Relaxed structures from a DFT study of these cases:
- an O vacancy with added H near the interface of SiO2 on the polar faces of 4H-SiC
- an O vacancy near the interface of SiO2 on the polar faces of 4H-SiC

They can include metastable forms and reference structures, such as a clean host or a free molecule. Learned potentials proposed many of the starting structures, and made any amorphous part.

A periodic cell (C91H9O62Si120, net moment 1 μB), relaxed in r2SCAN:
282
Lattice="11.0972 0 0 -0.4268 11.089 0 -0.8096 0.6209 25.9901" pbc="T T T"
C 4.045 4.636 0.509
C 3.159 7.625 0.636
C 7.946 1.036 0.742
C 4.909 1.64 0.662
C 0.959 5.296 0.733
C 6.143 6.86 0.709
C 8.262 9.027 0.707
C 10.839 0.113 0.772
C 1.872 2.381 0.764
C 9.999 3.047 0.788
C 7.019 3.886 0.777
C 9.17 6.063 0.814
C 0.171 8.287 0.804
C 5.292 9.815 0.781
C 2.305 10.556 0.762
Si 3.608 2.902 1.244
Si 2.741 5.852 1.175
Si 6.581 2.173 1.349
Si 5.724 5.127 1.296
Si 4.865 8.085 1.337
Si 1.883 8.816 1.347
Si 7.02 10.319 1.275
Si 1.449 0.66 1.383
Si 0.592 3.575 1.387
Si 8.724 4.314 1.39
Si -0.238 6.582 1.434
Si 7.841 7.318 1.352
Si 9.972 9.497 1.379
Si 4.02 11.041 1.364
Si 9.619 1.363 1.5
C 2.741 5.84 3.127
C 6.584 2.148 3.236
C 3.609 2.898 3.167
C 5.719 5.108 3.196
C 7.867 7.315 3.234
C 4.869 8.07 3.219
C 1.896 8.802 3.234
C 7.024 10.308 3.193
C 4.025 11.033 3.242
C 1.46 0.666 3.262
C 9.592 1.385 3.333
C 0.609 3.605 3.264
C 8.726 4.353 3.262
C -0.23 6.568 3.287
C 9.991 9.518 3.259
Si 5.301 3.384 3.843
Si 2.331 4.124 3.824
Si 4.44 6.338 3.823
Si 6.584 8.567 3.837
Si 6.162 0.426 3.861
Si 3.176 1.176 3.858
Si 0.202 1.892 3.922
Si 8.289 2.63 3.89
Si 10.436 4.841 3.89
Si 7.429 5.591 3.853
Si 1.488 7.069 3.851
Si 9.574 7.801 3.887
Si 3.598 9.304 3.866
Si 0.611 10.023 3.881
Si 8.718 10.747 3.898
C 5.308 3.377 5.743
C 2.338 4.122 5.734
C 7.437 5.592 5.744
C 4.449 6.34 5.727
C 1.488 7.07 5.747
C 6.585 8.562 5.735
C 6.165 0.414 5.752
C 3.179 1.17 5.759
C 0.196 1.894 5.795
C 8.291 2.628 5.769
C 10.438 4.846 5.768
C 9.58 7.803 5.768
C 3.602 9.301 5.759
C 0.617 10.026 5.774
C 8.719 10.751 5.778
Si 1.478 0.665 6.403
Si 9.574 1.392 6.385
Si 6.581 2.135 6.377
Si 3.608 2.89 6.386
Si 0.635 3.626 6.381
Si 8.723 4.358 6.372
Si 5.725 5.107 6.36
Si 2.758 5.841 6.382
Si -0.22 6.575 6.371
Si 7.861 7.324 6.362
Si 4.88 8.063 6.37
Si 1.903 8.795 6.389
Si 10.006 9.528 6.398
Si 7.011 10.274 6.394
Si 4.032 11.023 6.39
C 8.73 4.356 8.248
C 5.725 5.108 8.243
C -0.213 6.579 8.246
C 7.862 7.33 8.236
C 1.479 0.668 8.291
C 9.576 1.39 8.256
C 6.58 2.125 8.258
C 3.613 2.884 8.285
C 0.644 3.626 8.258
C 2.759 5.839 8.279
C 4.886 8.061 8.264
C 1.907 8.794 8.279
C 10.01 9.533 8.281
C 7.013 10.277 8.284
C 4.034 11.019 8.285
Si 10.039 3.105 8.85
Si 6.992 3.856 8.838
Si 9.163 6.112 8.828
Si 7.873 0.915 8.913
Si 4.882 1.649 8.939
Si 1.91 2.399 8.925
Si 4.033 4.606 8.919
Si 1.053 5.345 8.912
Si 6.164 6.828 8.887
Si 3.188 7.563 8.917
Si 0.198 8.298 8.901
Si 8.295 9.044 8.902
Si 5.308 9.781 8.921
Si 2.332 10.52 8.917
Si -0.664 11.264 8.906
C 10.054 3.095 10.709
C 6.988 3.846 10.688
C 9.166 6.118 10.676
C 7.88 0.92 10.82
C 1.91 2.408 10.83
C 4.041 4.606 10.827
C 1.056 5.341 10.822
C 6.17 6.825 10.781
C 3.196 7.563 10.822
C 0.197 8.293 10.79
C 8.296 9.043 10.795
C 5.311 9.78 10.824
C 2.33 10.521 10.805
C -0.666 11.273 10.795
C 4.883 1.647 10.867
Si 8.735 4.353 11.105
Si 1.474 0.673 11.409
Si 9.588 1.425 11.447
Si 5.775 5.089 11.392
Si -0.253 6.559 11.401
Si 7.884 7.296 11.389
Si 1.9 8.794 11.421
Si 10.015 9.54 11.391
Si 7.021 10.278 11.439
Si 6.61 2.16 11.45
Si 3.605 2.897 11.503
Si 0.607 3.62 11.458
Si 2.769 5.841 11.462
Si 4.908 8.053 11.46
Si 4.026 10.995 11.482
C 8.745 4.339 12.829
C 1.479 0.675 13.265
C 5.823 5.075 13.271
C -0.277 6.532 13.304
C 7.906 7.268 13.285
C 1.887 8.791 13.296
C 10.019 9.556 13.256
C 7.023 10.28 13.326
C 9.586 1.454 13.417
C 6.628 2.172 13.38
C 0.571 3.624 13.411
C 2.791 5.853 13.372
C 4.932 8.043 13.396
C 4.027 10.976 13.407
C 3.591 2.913 13.468
Si 7.643 5.436 13.804
Si 9.602 7.814 13.844
Si 8.361 2.878 13.884
Si 10.201 4.792 13.858
Si 4.566 6.29 13.933
Si 1.428 7.069 13.911
Si 0.62 10.038 13.876
Si 8.734 10.782 13.915
Si 6.176 0.43 13.975
Si 3.165 1.139 13.969
Si 0.222 1.873 13.984
Si 5.36 3.406 13.962
Si 2.256 4.185 14.046
Si 6.669 8.527 13.96
Si 3.576 9.205 14.018
C 8.726 4.405 15.154
H 1.269 7.145 15.36
O 9.543 7.954 15.472
O 0.66 10.201 15.52
O 8.743 10.54 15.545
O 6.063 0.462 15.595
O 2.938 1.018 15.601
O 0.403 1.657 15.649
O 5.553 3.613 15.591
O 4.819 6.143 15.565
O 6.995 8.579 15.593
O 3.399 8.894 15.628
O 2.009 4.448 15.667
Si 8.498 9.029 16.11
Si 1.494 0.539 16.203
H 8.706 4.443 16.24
Si 5.215 4.886 16.531
Si 6.269 0.805 17.149
H 10.436 1.782 17.15
Si 2.437 5.088 17.101
O 2.533 6.7 17.084
Si 3.185 8.184 17.082
O 7.55 1.782 17.278
O 3.911 4.507 17.41
O 5.002 1.635 17.745
O 6.292 5.26 17.672
O 8.781 9.012 17.667
O 4.64 8.174 17.785
O 1.176 11.468 17.812
O 6.083 10.467 17.895
O 10.078 1.59 18.028
O 2.158 9.049 17.999
O 1.526 4.564 18.328
Si 8.642 2.192 18.399
O 8.729 3.819 18.506
Si 2.349 10.572 18.546
O 8.989 6.527 18.664
Si 5.628 9.105 18.657
Si 8.468 8.047 18.911
O 6.859 8.148 19.088
Si 4.604 2.273 19.185
O 3.024 2.611 19.317
Si 5.911 5.089 19.282
O 5.487 3.555 19.549
Si 8.735 5.13 19.46
Si 1.901 3.714 19.673
H 4.873 6.021 19.712
O 8.138 1.524 19.79
O 4.898 9.554 20.02
O 7.271 5.305 20.134
O 0.548 3.013 20.22
O 9.246 8.674 20.155
O 2.503 10.61 20.2
O 4.989 1.155 20.279
O 9.84 4.913 20.613
Si 4.077 10.764 20.697
O 2.431 4.705 20.876
Si 8.592 1.264 21.316
Si -0.506 3.643 21.291
O 9.077 11.021 21.43
Si 9.238 9.418 21.582
O 9.51 2.538 21.732
O 1.042 6.765 21.769
O 7.258 1.098 22.237
Si 1.645 5.305 22.17
O -0.415 9.035 22.238
H 8.11 8.874 22.338
O 4.511 10.697 22.252
O 0.411 4.268 22.496
Si 0.159 7.644 22.805
Si 5.595 11.57 23.099
O 9.957 6.735 23.205
O 2.528 5.558 23.506
O 5.183 1.567 23.906
O 8.801 4.445 24.109
O 1.118 7.915 24.087
O 4.056 3.705 24.223
O 9.754 2.03 24.32
O 5.072 5.985 24.324
O 3.92 8.176 24.279
O 6.657 8.247 24.306
O 2.377 10.115 24.34
O 6.177 10.666 24.289
O -0.015 11.23 24.344
O 2.583 1.59 24.383
O 8.709 10.375 24.362
Si 9.575 5.848 24.486
Si 3.658 5.189 24.61
Si 4.026 2.22 24.78
Si 5.303 7.509 24.835
Si 2.428 8.561 24.78
Si 7.304 9.672 24.846
Si 1.483 11.313 24.911
Si 9.627 11.632 24.904
Si 8.782 3.111 25.054
O 7.435 2.129 25.334
O -0.105 5.643 25.296
O 8.543 6.758 25.356
H 0.983 3.014 25.659
H 6.241 4.495 25.672
H -0.655 8.864 25.699
H 4.451 10.448 25.679

A periodic cell (C91H9O62Si120, charge -1), relaxed in r2SCAN:
282
Lattice="11.0972 0 0 -0.4268 11.089 0 -0.8096 0.6209 25.9901" pbc="T T T"
C 4.057 4.639 0.496
C 4.927 1.639 0.642
C 3.17 7.632 0.618
C 7.96 1.052 0.719
C 0.972 5.31 0.716
C 6.154 6.867 0.692
C 8.269 9.034 0.685
C 10.847 0.12 0.752
C 1.882 2.388 0.753
C 10.012 3.06 0.776
C 7.03 3.896 0.768
C 9.185 6.076 0.8
C 0.181 8.296 0.793
C 5.302 9.822 0.774
C 2.314 10.567 0.753
Si 3.623 2.903 1.225
Si 2.753 5.861 1.158
Si 6.593 2.18 1.335
Si 5.734 5.135 1.282
Si 7.851 7.328 1.335
Si 4.875 8.09 1.321
Si 1.894 8.823 1.331
Si 7.032 10.328 1.254
Si 1.454 0.666 1.369
Si 0.603 3.587 1.371
Si 8.738 4.325 1.374
Si -0.226 6.592 1.424
Si 9.978 9.506 1.359
Si 4.03 11.047 1.352
Si 9.632 1.372 1.479
C 2.751 5.845 3.119
C 6.593 2.153 3.226
C 3.618 2.9 3.157
C 5.727 5.113 3.187
C 7.875 7.321 3.223
C 4.878 8.074 3.209
C 1.904 8.807 3.224
C 9.998 9.523 3.247
C 7.033 10.315 3.181
C 4.034 11.038 3.234
C 1.466 0.671 3.253
C 9.601 1.391 3.319
C 0.618 3.612 3.254
C 8.735 4.36 3.252
C -0.221 6.574 3.28
Si 3.183 1.18 3.849
Si 5.308 3.388 3.834
Si 2.34 4.127 3.814
Si 7.437 5.596 3.844
Si 4.448 6.342 3.816
Si 1.497 7.073 3.844
Si 6.592 8.573 3.826
Si 6.17 0.431 3.852
Si 0.209 1.898 3.912
Si 8.298 2.635 3.88
Si 10.445 4.846 3.883
Si 9.582 7.806 3.878
Si 3.606 9.308 3.857
Si 0.617 10.028 3.871
Si 8.726 10.753 3.887
C 6.17 0.416 5.747
C 5.312 3.378 5.738
C 2.343 4.123 5.729
C 7.442 5.593 5.739
C 4.454 6.341 5.723
C 1.495 7.071 5.743
C 6.591 8.564 5.728
C 3.184 1.171 5.755
C 0.201 1.896 5.789
C 8.297 2.63 5.763
C 10.443 4.847 5.764
C 9.586 7.806 5.763
C 3.608 9.303 5.754
C 0.622 10.028 5.768
C 8.725 10.754 5.771
Si 1.481 0.667 6.401
Si 9.579 1.394 6.384
Si 6.586 2.135 6.375
Si 3.612 2.89 6.385
Si 0.64 3.626 6.38
Si 8.728 4.359 6.37
Si 5.73 5.107 6.358
Si 2.763 5.841 6.38
Si -0.215 6.576 6.369
Si 7.866 7.325 6.358
Si 4.886 8.065 6.366
Si 1.908 8.797 6.386
Si 10.011 9.53 6.395
Si 7.016 10.276 6.39
Si 4.037 11.025 6.387
C 8.733 4.353 8.248
C 5.727 5.105 8.242
C -0.209 6.576 8.245
C 7.865 7.327 8.233
C 1.48 0.667 8.292
C 9.579 1.388 8.257
C 6.582 2.123 8.259
C 3.613 2.881 8.287
C 0.646 3.623 8.261
C 2.761 5.835 8.28
C 4.889 8.06 8.261
C 1.909 8.794 8.277
C 10.013 9.532 8.279
C 7.015 10.277 8.282
C 4.035 11.019 8.285
Si 6.995 3.853 8.842
Si 9.166 6.109 8.83
Si 7.875 0.915 8.919
Si 4.883 1.649 8.947
Si 1.911 2.396 8.936
Si 10.042 3.103 8.858
Si 4.034 4.601 8.926
Si 1.055 5.34 8.919
Si 6.167 6.824 8.886
Si 3.191 7.56 8.916
Si 0.2 8.296 8.903
Si 8.297 9.042 8.903
Si 5.309 9.782 8.923
Si 2.333 10.52 8.921
Si -0.662 11.262 8.913
C 10.056 3.088 10.719
C 6.989 3.841 10.693
C 9.168 6.111 10.679
C 7.879 0.918 10.828
C 1.908 2.4 10.846
C 4.038 4.596 10.836
C 1.055 5.332 10.831
C 6.171 6.817 10.777
C 3.197 7.558 10.816
C 0.197 8.286 10.791
C 8.294 9.038 10.795
C 5.308 9.78 10.825
C 2.33 10.519 10.809
C -0.666 11.267 10.804
C 4.88 1.647 10.878
Si 8.736 4.347 11.116
Si 1.474 0.664 11.432
Si 5.773 5.082 11.399
Si -0.252 6.553 11.413
Si 7.884 7.29 11.392
Si 1.902 8.789 11.423
Si 10.013 9.533 11.399
Si 7.018 10.275 11.446
Si 9.59 1.419 11.465
Si 6.607 2.158 11.466
Si 3.597 2.888 11.535
Si 0.606 3.611 11.484
Si 2.768 5.836 11.468
Si 4.909 8.048 11.455
Si 4.022 10.997 11.497
C 8.744 4.329 12.84
C 1.474 0.656 13.288
C 5.816 5.065 13.276
C -0.276 6.524 13.315
C 7.904 7.258 13.283
C 1.892 8.784 13.29
C 10.014 9.542 13.26
C 7.018 10.275 13.329
C 9.585 1.443 13.436
C 6.619 2.17 13.396
C 0.566 3.607 13.449
C 2.79 5.852 13.368
C 4.936 8.037 13.374
C 4.021 10.979 13.419
C 3.571 2.9 13.518
Si 7.636 5.427 13.81
Si 8.356 2.869 13.898
Si 10.197 4.783 13.877
Si 4.564 6.292 13.931
Si 1.435 7.071 13.918
Si 9.596 7.803 13.856
Si 0.619 10.016 13.89
Si 8.729 10.767 13.929
Si 6.17 0.423 13.993
Si 3.141 1.111 14.043
Si 0.226 1.84 14.038
Si 5.343 3.401 13.987
Si 6.665 8.518 13.958
Si 3.587 9.202 14.011
Si 2.242 4.204 14.088
C 8.715 4.401 15.165
H 1.291 7.164 15.366
O 9.524 7.934 15.482
O 0.643 10.115 15.528
O 6.066 0.453 15.608
O 5.504 3.619 15.614
O 4.817 6.155 15.556
O 6.982 8.563 15.585
O 3.465 8.89 15.6
O 8.731 10.515 15.554
O 2.888 0.929 15.669
O 0.398 1.571 15.687
O 1.968 4.579 15.686
Si 8.477 9.005 16.131
Si 1.456 0.411 16.321
H 8.69 4.442 16.251
Si 5.173 4.906 16.545
H 10.363 1.762 17.103
Si 2.394 5.25 17.126
Si 3.282 8.328 17.13
Si 6.197 0.795 17.179
O 2.516 6.866 17.152
O 7.405 1.861 17.333
O 3.846 4.598 17.41
O 4.847 1.512 17.731
O 6.252 5.219 17.697
O 4.781 8.12 17.729
O 8.744 8.991 17.683
O 6.077 10.478 17.927
O 0.932 11.276 17.906
O 9.965 1.593 17.967
O 2.578 9.454 17.99
O 1.465 4.715 18.34
Si 8.566 2.223 18.406
O 8.704 3.846 18.548
Si 5.63 9.107 18.692
O 8.896 6.556 18.775
H 0.646 8.678 18.886
Si 8.482 8.116 19.018
Si 1.295 10.021 19.025
Si 4.422 2.2 19.139
O 2.864 2.638 19.188
O 6.881 8.245 19.241
Si 5.813 4.995 19.289
O 5.366 3.455 19.492
Si 8.639 5.144 19.526
Si 1.804 3.765 19.629
H 4.776 5.928 19.718
O 8.12 1.517 19.792
O 4.767 9.527 19.971
O 0.428 3.102 20.168
O 7.152 5.214 20.17
O 9.32 8.762 20.194
O 4.698 1.093 20.265
O 2.32 10.419 20.326
O 9.721 4.955 20.706
Si -0.75 9.982 20.715
Si 3.882 10.667 20.678
O 2.399 4.656 20.881
Si 8.639 1.206 21.292
Si -0.589 3.674 21.308
O 9.221 11.053 21.386
O 1.055 6.74 21.748
O 9.447 2.556 21.75
O -0.145 9.142 22.064
O 7.282 0.977 22.192
Si 1.621 5.282 22.168
O 4.469 10.644 22.21
O 0.369 4.267 22.503
Si 0.201 7.736 22.711
Si 5.575 11.506 23.027
O 9.981 6.869 23.198
O 2.521 5.511 23.503
O 5.185 1.539 23.838
O 1.148 7.934 24.04
O 8.843 4.499 24.1
O 4.122 3.707 24.226
O 9.773 2.056 24.317
O 5.073 5.997 24.306
O 3.939 8.197 24.266
O 6.682 8.24 24.278
O 2.402 10.14 24.344
O 8.698 10.395 24.335
O 6.144 10.642 24.269
O -0.006 11.243 24.335
O 2.593 1.613 24.377
Si 9.614 5.923 24.444
Si 3.671 5.182 24.592
Si 4.062 2.208 24.744
Si 5.318 7.52 24.81
Si 2.439 8.576 24.75
Si 7.306 9.681 24.812
Si 1.493 11.331 24.896
Si 9.626 11.641 24.87
Si 8.802 3.15 25.029
O 7.445 2.163 25.313
O -0.083 5.674 25.277
O 8.573 6.797 25.348
H 0.992 3.019 25.648
H 6.249 4.503 25.663
H -0.644 8.866 25.688
H 4.46 10.455 25.671

A periodic cell (C91H9O62Si120, charge -1), relaxed in r2SCAN:
282
Lattice="11.0972 0 0 -0.4268 11.089 0 -0.8096 0.6209 25.9901" pbc="T T T"
C 4.036 4.634 0.496
C 3.151 7.629 0.618
C 7.934 1.043 0.724
C 4.892 1.643 0.662
C 0.949 5.3 0.714
C 6.134 6.861 0.689
C 8.245 9.027 0.687
C 10.829 0.113 0.761
C 1.86 2.384 0.758
C 9.989 3.051 0.773
C 7.009 3.889 0.766
C 9.16 6.064 0.805
C 0.161 8.288 0.791
C 5.283 9.82 0.766
C 2.292 10.558 0.754
Si 3.596 2.904 1.239
Si 2.733 5.855 1.155
Si 6.569 2.175 1.337
Si 5.715 5.129 1.279
Si 7.831 7.321 1.335
Si 4.857 8.087 1.317
Si 1.874 8.816 1.332
Si 7.012 10.321 1.255
Si 1.436 0.661 1.373
Si 0.581 3.579 1.372
Si 8.715 4.315 1.378
Si -0.246 6.584 1.42
Si 9.958 9.497 1.36
Si 4.008 11.041 1.353
Si 9.61 1.365 1.482
C 2.737 5.84 3.113
C 6.579 2.148 3.225
C 3.602 2.898 3.161
C 5.715 5.107 3.182
C 7.862 7.315 3.22
C 4.866 8.07 3.203
C 1.891 8.801 3.221
C 9.986 9.516 3.244
C 7.02 10.309 3.178
C 4.02 11.031 3.232
C 1.455 0.665 3.252
C 9.588 1.385 3.318
C 0.604 3.606 3.251
C 8.721 4.352 3.251
C -0.234 6.567 3.275
Si 6.159 0.424 3.848
Si 3.172 1.174 3.848
Si 5.297 3.383 3.832
Si 2.326 4.124 3.813
Si 7.426 5.59 3.841
Si 4.437 6.337 3.809
Si 1.485 7.067 3.838
Si 6.581 8.567 3.822
Si 0.197 1.892 3.909
Si 8.285 2.628 3.878
Si 10.432 4.84 3.879
Si 9.57 7.799 3.874
Si 3.595 9.302 3.853
Si 0.606 10.021 3.868
Si 8.714 10.746 3.884
C 6.167 0.41 5.741
C 3.18 1.166 5.749
C 5.309 3.373 5.732
C 2.338 4.119 5.723
C 7.439 5.588 5.732
C 4.45 6.336 5.714
C 1.49 7.066 5.734
C 6.588 8.558 5.722
C 3.604 9.297 5.747
C 0.197 1.891 5.783
C 8.293 2.624 5.758
C 10.439 4.843 5.758
C 9.583 7.8 5.756
C 0.618 10.023 5.762
C 8.722 10.748 5.765
Si 5.727 5.103 6.349
Si 1.479 0.661 6.394
Si 9.577 1.388 6.377
Si 6.583 2.13 6.368
Si 3.61 2.886 6.377
Si 0.637 3.622 6.373
Si 8.726 4.354 6.363
Si 2.76 5.837 6.372
Si -0.217 6.571 6.361
Si 7.864 7.32 6.35
Si 4.883 8.059 6.358
Si 1.906 8.791 6.378
Si 10.009 9.524 6.388
Si 7.014 10.271 6.383
Si 4.035 11.019 6.38
C 9.584 1.383 8.247
C 6.588 2.118 8.248
C 0.651 3.619 8.249
C 8.739 4.348 8.237
C 5.733 5.1 8.23
C -0.204 6.572 8.235
C 7.872 7.323 8.223
C 4.894 8.055 8.25
C 1.485 0.662 8.281
C 3.619 2.877 8.274
C 2.766 5.832 8.267
C 1.914 8.789 8.266
C 10.018 9.527 8.27
C 7.022 10.271 8.272
C 4.041 11.013 8.273
Si 10.048 3.097 8.846
Si 7.002 3.848 8.83
Si 9.172 6.104 8.82
Si 7.882 0.909 8.908
Si 4.89 1.644 8.933
Si 1.917 2.392 8.921
Si 4.041 4.598 8.911
Si 1.061 5.337 8.907
Si 6.175 6.819 8.873
Si 3.197 7.556 8.905
Si 0.207 8.291 8.894
Si 8.305 9.037 8.894
Si 5.317 9.776 8.91
Si 2.34 10.514 8.909
Si -0.656 11.257 8.902
C 10.069 3.083 10.705
C 7.004 3.835 10.678
C 9.182 6.106 10.667
C 7.895 0.912 10.814
C 1.923 2.398 10.825
C 4.053 4.596 10.816
C 1.069 5.329 10.815
C 6.188 6.812 10.761
C 3.211 7.554 10.803
C 0.211 8.283 10.78
C 8.312 9.033 10.785
C 5.326 9.774 10.807
C 2.344 10.514 10.793
C -0.652 11.263 10.79
C 4.896 1.642 10.857
Si 8.751 4.342 11.102
Si 1.489 0.662 11.411
Si 6.623 2.151 11.447
Si 5.79 5.079 11.381
Si -0.237 6.549 11.4
Si 7.901 7.285 11.379
Si 4.927 8.042 11.437
Si 1.917 8.786 11.412
Si 10.031 9.53 11.393
Si 7.036 10.269 11.433
Si 9.605 1.414 11.454
Si 3.615 2.888 11.506
Si 0.621 3.607 11.465
Si 2.783 5.833 11.453
Si 4.041 10.989 11.474
C 8.765 4.325 12.825
C 1.499 0.66 13.259
C 5.84 5.061 13.254
C -0.255 6.52 13.301
C 7.928 7.253 13.269
C 4.962 8.028 13.35
C 1.913 8.782 13.278
C 10.043 9.542 13.255
C 7.044 10.268 13.315
C 9.608 1.439 13.425
C 6.644 2.162 13.374
C 0.587 3.606 13.42
C 2.81 5.847 13.354
C 4.05 10.97 13.389
C 3.601 2.903 13.469
Si 7.659 5.423 13.795
Si 9.621 7.801 13.843
Si 8.379 2.864 13.882
Si 10.22 4.778 13.858
Si 4.586 6.284 13.91
Si 1.455 7.066 13.905
Si 6.688 8.512 13.941
Si 0.651 10.027 13.886
Si 8.754 10.763 13.922
Si 6.195 0.416 13.972
Si 3.178 1.12 13.982
Si 0.253 1.844 14.019
Si 5.371 3.395 13.957
Si 3.615 9.191 13.985
Si 2.268 4.189 14.056
C 8.738 4.394 15.149
H 1.308 7.152 15.354
O 4.845 6.136 15.534
O 9.55 7.927 15.469
O 0.709 10.164 15.517
O 8.753 10.506 15.548
O 6.103 0.438 15.587
O 2.964 0.985 15.6
O 5.554 3.604 15.582
O 7.006 8.553 15.568
O 3.518 8.841 15.567
O 0.444 1.604 15.662
O 2.005 4.52 15.661
Si 8.5 8.995 16.118
H 8.714 4.433 16.235
Si 1.55 0.478 16.288
Si 5.218 4.886 16.516
Si 2.442 5.173 17.099
O 2.573 6.784 17.099
Si 3.34 8.236 17.078
Si 6.225 0.766 17.161
H 10.424 1.712 17.195
O 7.449 1.813 17.335
O 3.901 4.536 17.38
O 4.883 1.501 17.704
O 6.295 5.234 17.661
O 4.826 8.066 17.713
O 8.759 8.96 17.672
O 2.593 9.321 17.941
O 6.093 10.439 17.901
O 1.173 11.409 17.859
O 9.992 1.537 18.041
O 1.519 4.65 18.32
Si 8.584 2.188 18.428
O 8.721 3.817 18.545
Si 5.648 9.074 18.68
O 8.974 6.542 18.816
Si 1.372 9.97 18.922
Si 8.498 8.09 19
Si 4.509 2.191 19.129
O 6.901 8.202 19.225
O 2.963 2.644 19.264
Si 5.856 5.002 19.251
O 5.462 3.451 19.44
Si 8.673 5.113 19.53
Si 1.862 3.746 19.64
H 4.797 5.91 19.68
O 8.106 1.504 19.82
O 4.799 9.507 19.963
O 7.183 5.236 20.149
O 4.884 1.097 20.237
O 0.491 3.064 20.17
O 9.292 8.784 20.193
O 2.399 10.558 20.237
H -0.245 11.026 20.529
Si 3.942 10.7 20.639
O 9.723 4.86 20.726
O 2.397 4.697 20.877
Si 10 9.965 21.04
Si -0.545 3.595 21.306
Si 8.496 1.223 21.36
O 8.728 10.857 21.613
O 9.547 2.418 21.742
O 1 6.742 21.77
Si 1.604 5.286 22.168
O -0.308 9.121 22.205
O 4.481 10.662 22.194
O 7.134 1.238 22.253
O 0.387 4.229 22.503
Si 0.147 7.696 22.764
Si 5.524 11.548 23.052
O 9.932 6.819 23.207
O 2.501 5.528 23.504
O 5.097 1.475 23.943
O 8.808 4.462 24.09
O 1.115 7.928 24.063
O 4.086 3.7 24.222
O 6.178 10.655 24.227
O 9.735 2.028 24.322
O 5.051 5.992 24.304
O 3.914 8.193 24.265
O 6.657 8.237 24.278
O 2.374 10.139 24.337
O -0.032 11.23 24.332
O 2.523 1.632 24.402
O 8.71 10.351 24.375
Si 9.57 5.88 24.457
Si 3.647 5.18 24.591
Si 3.99 2.218 24.783
Si 5.295 7.515 24.809
Si 2.418 8.576 24.755
Si 7.291 9.671 24.812
Si 1.462 11.326 24.9
Si 9.607 11.623 24.888
Si 8.767 3.124 25.034
O 7.409 2.152 25.317
O -0.116 5.655 25.276
O 8.528 6.759 25.35
H 0.975 3.015 25.653
H 6.232 4.494 25.661
H -0.663 8.861 25.686
H 4.445 10.459 25.662
